InGaSbP [No. 24]
functional: HSE
remark: doubtful: it includes the strain energy of another functional's geometry
energy of mixing from InGaSb2 and InGaP2 in the P-4m2 structure: 29.55 meV/atom